Computed values

crystal	symmetry	functional	calculated energy band gap [eV]	experimental value
zinc-blende CuCl	F-43m	BLYP	0.48	band gap = 3.4 eV